First-principles data

formula & space group & system & method & remark & result \\
\hline
ordered Ta$_{0.5}$Nb$_{0.5}$N & Pmm2, #25 & neutral antisite Nb on the Ta sublattice (Nb$_{Ta}$) (site 2 of 2), 24 atoms per supercell & DFT-PBEsol & - & electronic density of states near the Fermi level (within about 0.4 eV) 0.099 states/eV per atom \\
D019 Mg$_{0.75}$Cd$_{0.25}$ & - & neutral C in an interstitial position (C$_{i}$), 24 atoms per supercell & PBEsol+D3(BJ) & doubtful & electronic density of states near the Fermi level (within about 0.4 eV) 0.391 states/eV per atom \\
SnNbS$_4$ & P$\bar{3}$m1, #164 & Br incorporated on the S sublattice (Br$_{S}$) (next to 3 Nb), site fraction 1/16 & LAK & - & electronic density of states near the Fermi level (within about 0.4 eV) 0.279 states/eV per atom \\
romarchite (SnO) & - & neutral O vacancy (V$_{O}$), biaxially strained by -0.75% in the (001) plane, cell of 32 atoms & PBE+D3(BJ) & - & electronic density of states near the Fermi level (within about 0.4 eV) 0.059 states/eV per atom \\
SnNbS$_2$ & P6$_3$/mmc, #194 & O incorporated on the S sublattice (O$_{S}$), x_O = 6.25% & DFT-PBEsol & - & electronic density of states near the Fermi level (within about 0.4 eV) 0.281 states/eV per atom \\
Al$_9$Ir$_2$ & P2$_1$/c, #14 & - & DFT (r2SCAN) & - & electronic density of states near the Fermi level (within about 0.4 eV) 0.205 states/eV per atom \\
Zr$_3$NbO$_8$ & Pmm2, #25 & - & DFT (r2SCAN) & doubtful & electronic density of states near the Fermi level (within about 0.4 eV) 0.296 states/eV per atom \\
B4N3As & Pmm2 & Zn substituting for B (next to 3 N), 1 in 16 & revTPSS & - & electronic density of states near the Fermi level (within about 0.4 eV) 0.035 states/eV per atom \\
HfNbCN & R3m & B substituting for C, under +1.5% of biaxial strain in the (0001) plane, 1 in 7 & DFT-PBE & - & electronic density of states near the Fermi level (within about 0.4 eV) 0.325 states/eV per atom \\
Zr$_2$HfN$_3$ & P$\bar{3}$m1, #164 & neutral N self-interstitial (N$_{i}$), 24 atoms per supercell & DFT-PBEsol & - & electronic density of states near the Fermi level (within about 0.4 eV) 0.252 states/eV per atom \\
RbSrAu10 & P6/mmm & - & DFT (LDA) & doubtful & electronic density of states near the Fermi level (within about 0.4 eV) 0.317 states/eV per atom; ΔE$_{mix}$ vs. P6/mmm RbAu$_5$ and P6/mmm SrAu$_5$ 5.777 meV atom⁻¹ \\
In$_2$BAs$_3$ & P3m1, #156 & neutral In self-interstitial (In$_{i}$), biaxially strained by +3% in the (0001) plane (ordered-cell indices), supercell of 24 atoms & PBE+D3(BJ) & - & electronic density of states near the Fermi level (within about 0.4 eV) 0.179 states/eV per atom \\
Ti$_2$ZrHfSi$_8$ & C2, #5 & As incorporated on the Si sublattice (As$_{Si}$) (site 4 of 6), site fraction 1/24 & DFT (r2SCAN) & - & electronic density of states near the Fermi level (within about 0.4 eV) 0.285 states/eV per atom \\
NbTiCa$_2$O$_6$ & P4/mmm, #123 & - & RPBE & - & electronic density of states near the Fermi level (within about 0.4 eV) 0.203 states/eV per atom \\
Fe2CoNi2 & I4mm & - & DFT-PBE & - & electronic density of states near the Fermi level (within about 0.4 eV) 1.027 states/eV per atom; spin polarization near E$_F$ -46.23 %; largest single-site spin moment (m$_{max}$) 2.483 μ_B \\
cubic SnNb$_3$ & - & neutral antisite Nb on the Sn sublattice (Nb$_{Sn}$), 32 atoms per supercell & DFT (r2SCAN) & doubtful: the average over energy may be far from the value at the Fermi level itself, and can even change the other way & electronic density of states near the Fermi level (within about 0.4 eV) 0.938 states/eV per atom \\
Ag$_7$Li & Fm$\bar{3}$m, #225 & Au incorporated on the Ag sublattice (Au$_{Ag}$) (next to 12 Ag), site fraction 1/28 & DFT-PBE & - & electronic density of states near the Fermi level (within about 0.4 eV) 0.279 states/eV per atom \\
SiSn & R-3m & Al substituting for Sn, 7.14% Al & DFT-PBE & doubtful & electronic density of states near the Fermi level (within about 0.4 eV) 0.211 states/eV per atom \\
ordered Hf$_{0.5}$Ti$_{0.5}$Si$_2$ & Amm2, #38 & Ga incorporated on the Si sublattice (Ga$_{Si}$) (site 3 of 4), x_Ga = 25% & DFT (LDA) & - & electronic density of states near the Fermi level (within about 0.4 eV) 0.305 states/eV per atom \\
TaWS$_4$ & P$\bar{6}$m2, #187 & Br incorporated on the S sublattice (Br$_{S}$) (next to 3 Ta), site fraction 1/16 & vdW-DF-cx & - & electronic density of states near the Fermi level (within about 0.4 eV) 0.245 states/eV per atom \\
CdMg4SeTe4 & R-3m & Bi substituting for Te (next to 3 Cd and 3 Mg), 1 in 12 & DFT (r2SCAN) & - & electronic density of states near the Fermi level (within about 0.4 eV) 0.155 states/eV per atom \\
ZnHgMg$_2$O$_4$ & Pmmm, #47 & ε$_{biaxial}$ = +1%, strain plane (100) & DFT (r2SCAN) & - & electronic density of states near the Fermi level (within about 0.4 eV) 0.073 states/eV per atom \\
Sn$_2$S$_2$SeTe & P3m1, #156 & Br incorporated on the S sublattice (Br$_{S}$) (site 3 of 4), site fraction 1/12 & PBE+D3(BJ) & - & electronic density of states near the Fermi level (within about 0.4 eV) 0.269 states/eV per atom \\
ZrTa2Si6 & C222 & - & vdW-DF & - & electronic density of states near the Fermi level (within about 0.4 eV) 0.256 states/eV per atom \\
InPt$_4$La & I$\bar{4}$m2, #119 & neutral La vacancy (V$_{La}$), biaxially strained by +1% in the (001) plane, cell of 24 atoms & DFT-PBE & doubtful: the average over energy may be far from the value at the Fermi level itself, and can even change the other way & electronic density of states near the Fermi level (within about 0.4 eV) 0.428 states/eV per atom \\
RhNi$_2$Te$_4$ & C2/m, #12 & - & LAK & - & electronic density of states near the Fermi level (within about 0.4 eV) 0.538 states/eV per atom \\
PbNbS$_2$ & P6$_3$/mmc, #194 & Se incorporated on the S sublattice (Se$_{S}$), x_Se = 6.25% & DFT-PBE & doubtful & electronic density of states near the Fermi level (within about 0.4 eV) 0.360 states/eV per atom \\
NbTaHfC$_3$ & P3m1, #156 & neutral antisite Hf on the Nb sublattice (Hf$_{Nb}$), 24 atoms per supercell & DFT-PBEsol & - & electronic density of states near the Fermi level (within about 0.4 eV) 0.279 states/eV per atom \\
ZnSiAs2 & R3m & - & DFT (LDA) & - & electronic density of states near the Fermi level (within about 0.4 eV) 0.169 states/eV per atom \\
Pd4SeS7 & R3 & - & DFT (r2SCAN) & doubtful: the average over energy may be far from the value at the Fermi level itself, and can even change the other way & electronic density of states near the Fermi level (within about 0.4 eV) 0.538 states/eV per atom \\
W$_3$NbS$_2$Se$_6$ & P3m1, #156 & neutral W vacancy (V$_{W}$) (site 1 of 3), 36 atoms per supercell & rev-vdW-DF2 & - & electronic density of states near the Fermi level (within about 0.4 eV) 0.452 states/eV per atom \\
L12 FePd3 & Pm-3m & Mn substituting for Fe, 25% Mn & DFT-PBE & - & electronic density of states near the Fermi level (within about 0.4 eV) 0.907 states/eV per atom; spin polarization near E$_F$ -36.78 %; total spin magnetic moment of the cell 17.34 μ_B; largest single-site spin moment (m$_{max}$) 3.898 μ_B \\